First-principles data

compound, case, method, remark, mean length of the stretching bonds [Å], Cartesian force constant between the bond's two atoms (along the bond) [eV/Å²]
H-terminated Si(110) (apart from the reaction site), "band of the antisymmetric B-H stretch of BH2 bonded to Si (one mode per cell) at the reacting site after the step BH3(g) → BH2* + H* (at two bonded surface atoms (bare Si and bare Si)), 1.3 nm² cell", r2SCAN+rVV10, the product may have lower forms, 1.192, 22.3
amorphous SiO2 with 4.1 OH per nm², "band of the O-H stretch of OH bonded to Si (2 modes per cell), 1.5 nm² cell", r2SCAN+rVV10, "one small patch, and a learned potential made the glass", 0.959, 50.8